Q: What does r2SCAN give for the complex formed by a Sc-for-Hf substitution and an interstitial H atom in ordered Hf<sub>0.5</sub>Zr<sub>0.5</sub>O<sub>2</sub> in Pc (polar orthorhombic, layer-by-layer Hf/Zr ordering on (001), defect charge -2) (remark: such values missed their lab check)?
A: The initial-state O 1s binding-energy shift from the perfect crystal (one atom 3.2 Å from the defect's centre, the lower in value of 2 sorts there) is -0.54 eV, the initial-state O 1s binding-energy shift from the perfect crystal (one atom 3.2 Å from the defect's centre, the higher in value of 2 sorts there) is -0.43 eV, the initial-state O 1s binding-energy shift from the perfect crystal (one atom 3.3 Å from the defect's centre) is -0.44 eV, the initial-state O 1s binding-energy shift from the perfect crystal (one atom 3.4 Å from the defect's centre, the lower in value of 2 sorts there) is -0.45 eV and the initial-state O 1s binding-energy shift from the perfect crystal (one atom 3.4 Å from the defect's centre, the higher in value of 2 sorts there) is -0.11 eV.

Task: estimate the r2SCAN result for the complex formed by an Al-for-Hf substitution and an interstitial Cu atom in m-hafnium oxide (net charge -2 e) (remark: such values missed their lab check).
Answer: initial-state O 1s binding-energy shift from the perfect crystal (one atom 3.1 Å from the defect's centre, the lower in value of 2 sorts there) -1.01 eV, initial-state O 1s binding-energy shift from the perfect crystal (one atom 3.1 Å from the defect's centre, the higher in value of 2 sorts there) -0.31 eV, initial-state O 1s binding-energy shift from the perfect crystal (mean over 2 atoms 3.3 Å from the defect's centre) -0.34 eV, initial-state O 1s binding-energy shift from the perfect crystal (one atom 3.7 Å from the defect's centre) -0.49 eV, initial-state O 1s binding-energy shift from the perfect crystal (one atom 4.1 Å from the defect's centre) -0.62 eV and initial-state O 1s binding-energy shift from the perfect crystal (one atom 5.6 Å from the defect's centre) -0.59 eV